Crystal  Symmetry  Case  Theory  Remark  Result
a free-standing (101) film of 6 cation layers cut from anatase (I41/amd) TiO2  -  2×1 cell, bare, doped with 2 N for O and 1 O vacancy per 39 Å² cell, dopants in the middle layers  one-shot HSE06 on r2SCAN+rVV10 orbitals and geometries  not checked against measurements; the k-mesh can miss a band edge  IP (surface with the higher vacuum level) 7.73 eV; ionisation energy on the lower-vacuum-level side 7.67 eV
alpha-quartz silicon(IV) oxide  No. 154  defect pair of a substitutional B impurity at the Si site and a Na interstitial, charge -1, spin 1/2, about C1 symmetry, nucleus: O with 2 Si at 1.60 to 1.75 Å and 1 Na at 2.23 Å, 1.75 Å from the atom with the most spin  hybrid DFT (HSE06)  this charge is never the stable one  isotropic hyperfine interaction with the oxygen-17 nucleus -165 MHz; anisotropic part b of the ¹⁷O hyperfine interaction (A∥ = a_iso + 2b) -15.3 MHz; ¹⁷O nuclear quadrupole coupling e²Qq/h -4.75 MHz; ηQ 0.51; Voronoi spin population of the atom 0.128 electrons; local s-channel spin population (PAW-sphere projection) 0.018 electrons
zinc-blende carborundum  -  substitutional Au impurity at the Si site, lowest-energy structure taken separately for each charge  DFT (r2SCAN)  the spin is unsure; not checked against measurements  transition level ε(0/1+) measured from the VBM 0.34 eV; pressure coefficient of the (+1/0) transition level relative to the valence band maximum 4 meV/GPa; ∂(E_CBM − ε(+1/0))/∂P -7 meV/GPa
a-HfO2 surface, OH coverage 6.7 nm⁻²  -  reaction O-H* + TaCl5 → O-TaCl4* + HCl (first ligand exchange), in-plane supercell area 1.19 nm²  RPBE//r2SCAN+rVV10  r2SCAN+rVV10 missed its lab check on barriers; a higher saddle may lie on the way; one patch of a glass that a learned potential made; the saddle covers only a later part of the step; the saddle covers only part of the step; the saddle may be that of another motion  Ea,rev (largest minimum-to-saddle rise) 0.45 eV